We ran HSE06+D3(BJ) on Sn3TiTe8 (space group R-3m) (remark: doubtful: it includes the strain energy of another functional's geometry) and found that its formation enthalpy is -0.25 eV/atom.

We ran PBEsol on tetragonal Cd$_{4}$BeSe$_{5}$ (space group #82) and found that its formation enthalpy is -0.59 eV/atom.

We ran TM on La3SbO3 (space group C2/m) (remark: doubtful: it includes the strain energy of another functional's geometry) and found that its formation enthalpy is -2.91 eV/atom.

When CaSn2 (space group R-3m) is calculated with r2SCAN, the formation enthalpy is -0.55 eV/atom.

When hexagonal Mg$_{2}$Ge$_{3}$O$_{8}$ (space group #186) is calculated with r2SCAN+D3(BJ)-ATM, the formation enthalpy is -2.21 eV/atom.

When monoclinic Ga$_{12}$TeSe$_{5}$S$_{4}$ (space group #10) is calculated with PBEsol, the formation enthalpy is -0.38 eV/atom.

We ran PBEsol on rhombohedral CoAuIn$_{2}$Sb$_{2}$ (space group #166) and found that its formation enthalpy is -0.07 eV/atom.

We ran LDA on Cd2Hg2STe3 (space group R3m) (remark: doubtful: it includes the strain energy of another functional's geometry) and found that its formation enthalpy is -0.24 eV/atom.

When Rh7Al3 (space group C2/m) is calculated with PET-MAD-S 1.6 (machine-learned potential), the formation enthalpy is -0.62 eV/atom.

We ran r2SCAN on cubic Zn$_{2}$AuZr (space group #225) and found that its formation enthalpy is -0.32 eV/atom.

When orthorhombic Ti$_{2}$N$_{2}$O (space group #36) is calculated with HSE06, the formation enthalpy is -1.97 eV/atom.

When SrCuInS3 (space group P21/m) is calculated with SevenNet-0 (machine-learned potential), the formation enthalpy is -1.00 eV/atom.

We ran LDA on a two-dimensional structure of monoclinic Pt$_{4}$HfS$_{2}$Se$_{8}$ (space group #8) (1 ML) (remark: doubtful: it includes the strain energy of another functional's geometry) and found that its formation enthalpy is -0.47 eV/atom.

When tetragonal Fe$_{4}$HfGe$_{2}$ (space group #136) is calculated with r2SCAN+rVV10 (remark: doubtful: it includes the strain energy of another functional's geometry), the formation enthalpy is -0.20 eV/atom.

We ran PBEsol on tetragonal Cu$_{4}$Pd$_{5}$V (space group #123) and found that its formation enthalpy is -0.13 eV/atom.

We ran PET-MAD-S 1.6 (machine-learned potential) on Y2TeS (space group P63/mmc) and found that its formation enthalpy is -1.96 eV/atom.

When monoclinic CaSr$_{5}$SeTe$_{5}$ (space group #8) is calculated with HSE06, the formation enthalpy is -1.97 eV/atom.

We ran PET-OMat-S (machine-learned potential) on monoclinic ordered Hf$_{0.5}$Ti$_{0.5}$Ge$_{2}$ (space group #12) and found that its formation enthalpy is -0.26 eV/atom.

We ran r2SCAN+rVV10 on a sheet of ZrWMoS6 (space group Cm) (1 layer) and found that its formation enthalpy is -1.10 eV/atom.

We ran PBEsol on triclinic MnLiNaIBr$_{3}$ (space group #1) and found that its formation enthalpy is -1.20 eV/atom.

We ran PET-OMAD-S (machine-learned potential) on Ta4GaAlC2 (space group P-6m2) and found that its formation enthalpy is -0.58 eV/atom.

We ran SevenNet-l3i5 (machine-learned potential) on monoclinic Cu$_{5}$NiPt$_{4}$ (space group #12) and found that its formation enthalpy is -0.14 eV/atom.

We ran MACE-MPA-0 (machine-learned potential) on tetragonal PbInZn$_{4}$Hf$_{6}$ (space group #139) and found that its formation enthalpy is -0.11 eV/atom.

We ran PBEsol on orthorhombic Al$_{5}$N$_{2}$PAs$_{2}$ (space group #44) and found that its formation enthalpy is -0.64 eV/atom.